Task: estimate the r2SCAN+rVV10 with HSE06 band edges result for an interstitial Pd atom in rhombohedral Sb₂Te₃ (R3̄m, no. 166) (μ_i = μ_i(pure element) for every species) (remark: an unsure finite-size correction; a lower state may be missing; not checked against measurements).
Answer: defect formation energy at mid-gap 0.23 eV and ground-state defect charge for E_F − E_V = E_g/2 0.00 e

Q: What does rev-vdW-DF2 with HSE06 band edges give for Cu on La's site in hexagonal La2O3 (P-3m1) (with the pure elements as reservoirs) (remark: not checked against measurements)?
A: The defect formation energy at mid-gap is 7.16 eV and the ground-state defect charge for E_F − E_V = E_g/2 is -2 e.

Task: estimate the r2SCAN with HSE06 band edges result for interstitial K in GaAl3P4 (P-43m) (an ordered alloy, with the pure elements as reservoirs) (remark: a lower state may be missing; not checked against measurements).
Answer: defect formation energy at mid-gap 3.42 eV and ground-state defect charge for E_F − E_V = E_g/2 1 e

Task: estimate the r2SCAN with HSE06 band edges result for an Ir substitutional on B in cubic BAs (μ_i = μ_i(pure element) for every species) (remark: not checked against measurements).
Answer: defect formation energy at mid-gap 3.03 eV and ground-state defect charge for E_F − E_V = E_g/2 0.00 e

Task: estimate the r2SCAN+rVV10 with HSE06 band edges result for a C substitutional on Bi in α-Bi₂Se₃ (μ_i = μ_i(pure element) for every species) (remark: not checked against measurements).
Answer: defect formation energy at mid-gap 4.25 eV and ground-state defect charge for E_F − E_V = E_g/2 1 e

Task: estimate the HSE06 hybrid DFT result for Si on Te's site in rhombohedral Bi2Te3 (R-3m) (on the 6c site with 3 Bi + 2 Te neighbours at a mean 3.36 Å, with the pure elements as reservoirs) (remark: not checked against measurements).
Answer: defect formation energy at mid-gap 2.43 eV, ground-state defect charge for E_F − E_V = E_g/2 -2 e, ΔE_f(q = +4) with the Fermi energy at the VBM 1.02 eV, ΔE_f(q = 0) with the Fermi energy at the VBM 2.43 eV and ΔE_f(q = -2) with the Fermi energy at the VBM 3.29 eV

Q: What does rev-vdW-DF2 with HSE06 band edges give for an interstitial Mg atom in rhombohedral BaTiO₃ (R3m, no. 160) (μ_i = μ_i(pure element) for every species) (remark: a lower state may be missing; not checked against measurements)?
A: The defect formation energy at mid-gap is 0.25 eV and the ground-state defect charge for E_F − E_V = E_g/2 is 2 e.

Q: What does rev-vdW-DF2 with HSE06 band edges give for a Cl substitutional on S in Zn₄SeS₃ (P4̄3m, no. 215) (chemically ordered alloy, elemental reservoirs (Δμ_i = 0 for all species)) (remark: not checked against measurements)?
A: The defect formation energy at mid-gap is 0.03 eV and the ground-state defect charge for E_F − E_V = E_g/2 is 1 e.

Task: estimate the HSE06 hybrid DFT result for Gd on Cd's site in zinc-blende CdS (F-43m) (with the pure elements as reservoirs) (remark: the guest's 4f shell is frozen; not checked against measurements).
Answer: defect formation energy at mid-gap -3.37 eV, ground-state defect charge for E_F − E_V = E_g/2 1 e and ΔE_f(q = +1) with the Fermi energy at the VBM -4.42 eV

Task: estimate the rev-vdW-DF2 with HSE06 band edges result for a Ba substitutional on Hf in hafnium oxide (HfO₂) (P4₂/nmc, no. 137) (μ_i = μ_i(pure element) for every species) (remark: not checked against measurements).
Answer: defect formation energy at mid-gap 4.77 eV and ground-state defect charge for E_F − E_V = E_g/2 -2 e

Q: What does HSE06 hybrid DFT give for a B substitutional on Sb in BiSbTe₃ (P2/m, no. 10) (chemically ordered alloy, elemental reservoirs (Δμ_i = 0 for all species)) (remark: an unsure finite-size correction; not checked against measurements)?
A: The defect formation energy at mid-gap is 1.90 eV, the ground-state defect charge for E_F − E_V = E_g/2 is 0.00 e and the ΔE_f(q = 0) with the Fermi energy at the VBM is 1.90 eV.

Task: estimate the rev-vdW-DF2 with HSE06 band edges result for an interstitial K atom in zinc-blende AlP (F4̄3m, no. 216) (μ_i = μ_i(pure element) for every species) (remark: a lower state may be missing; not checked against measurements).
Answer: defect formation energy at mid-gap 3.16 eV and ground-state defect charge for E_F − E_V = E_g/2 1 e

Task: estimate the r2SCAN with HSE06 band edges result for interstitial K in α-AlF3 (R-3c) (with the pure elements as reservoirs) (remark: a lower state may be missing; not checked against measurements).
Answer: defect formation energy at mid-gap -0.98 eV and ground-state defect charge for E_F − E_V = E_g/2 1 e

Task: estimate the r2SCAN with HSE06 band edges result for interstitial N in MgZn3Se4 (P-43m) (an ordered alloy, in the growth that favours it most, with chemical potentials relative to the elements of -1.03 eV for N) (remark: a lower state may be missing; not checked against measurements).
Answer: defect formation energy at mid-gap 4.37 eV

Task: estimate the r2SCAN+rVV10 with HSE06 band edges result for a Ga substitutional on Ge in Ge₄SeS₃ (P1̄, no. 2) (ordered alloy, 2i site 3-fold coordinated by S, average bond length 2.44 Å, elemental reservoirs) (remark: not checked against measurements).
Answer: defect formation energy at mid-gap -0.26 eV and ground-state defect charge for E_F − E_V = E_g/2 -1 e

Q: What does HSE06 hybrid DFT give for an interstitial O atom in magnesium cadmium telluride (Mg₃CdTe₄) (P4̄3m, no. 215) (chemically ordered alloy, elemental reservoirs (Δμ_i = 0 for all species)) (remark: a lower state may be missing; not checked against measurements)?
A: The defect formation energy at mid-gap is -0.95 eV, the ground-state defect charge for E_F − E_V = E_g/2 is 0.00 e, the ΔE_f(q = +1) with the Fermi energy at the VBM is -1.11 eV, the ΔE_f(q = 0) with the Fermi energy at the VBM is -0.95 eV and the ΔE_f(q = -2) with the Fermi energy at the VBM is 1.84 eV.

Task: estimate the HSE06 hybrid DFT result for Sb on Zn's site in ZnInGaO4 (R3m) (with the pure elements as reservoirs) (remark: not checked against measurements).
Answer: defect formation energy at mid-gap -0.14 eV and ΔE_f(q = +1) with the Fermi energy at the VBM 0.00 eV

Task: estimate the r2SCAN with HSE06 band edges result for an interstitial Ta atom in C-type Sc₂O₃ (μ_i = μ_i(pure element) for every species) (remark: a lower state may be missing; an unsure finite-size correction; not checked against measurements).
Answer: defect formation energy at mid-gap 2.83 eV and ground-state defect charge for E_F − E_V = E_g/2 4 e

Q: What does rev-vdW-DF2 with HSE06 band edges give for a Rh substitutional on Al in Al₈SbAs₇ (F4̄3m, no. 216) (ordered alloy, 16e, first shell of 3 As and 1 Sb at 2.49 Å on average, atoms exchanged with elemental reservoirs) (remark: not checked against measurements)?
A: The defect formation energy at mid-gap is 2.00 eV and the ground-state defect charge for E_F − E_V = E_g/2 is 0.00 e.

Task: estimate the r2SCAN with HSE06 band edges result for Ce on Ge's site in diamond-cubic Ge (Fd-3m) (with the pure elements as reservoirs) (remark: an unsure finite-size correction; not converged with the cell's size; not checked against measurements).
Answer: defect formation energy at mid-gap 1.41 eV and ground-state defect charge for E_F − E_V = E_g/2 -1 e

Q: What does rev-vdW-DF2 with HSE06 band edges give for an interstitial Au atom in magnesium zinc selenide (MgZnSe₂) (P4̄m2, no. 115) (chemically ordered alloy, elemental reservoirs (Δμ_i = 0 for all species)) (remark: a lower state may be missing; not checked against measurements)?
A: The defect formation energy at mid-gap is 1.80 eV and the ground-state defect charge for E_F − E_V = E_g/2 is 1 e.

Task: estimate the r2SCAN+rVV10 with HSE06 band edges result for a Ca substitutional on In in indium aluminum arsenide (In₃AlAs₄) (P4̄3m, no. 215) (chemically ordered alloy, elemental reservoirs (Δμ_i = 0 for all species)) (remark: not checked against measurements).
Answer: defect formation energy at mid-gap -0.26 eV and ground-state defect charge for E_F − E_V = E_g/2 -1 e

Task: estimate the HSE06 hybrid DFT result for C on Bi's site in Aurivillius-phase SrBi2Ta2O9 (Cmc21) (with the pure elements as reservoirs) (remark: not checked against measurements).
Answer: defect formation energy at mid-gap 0.29 eV, ground-state defect charge for E_F − E_V = E_g/2 1 e and ΔE_f(q = +1) with the Fermi energy at the VBM -1.58 eV

Task: estimate the r2SCAN with HSE06 band edges result for a Be substitutional on Y in yttrium aluminum garnet (Y₃Al₅O₁₂) (μ_i = μ_i(pure element) for every species) (remark: not checked against measurements).
Answer: defect formation energy at mid-gap 5.98 eV and ground-state defect charge for E_F − E_V = E_g/2 -1 e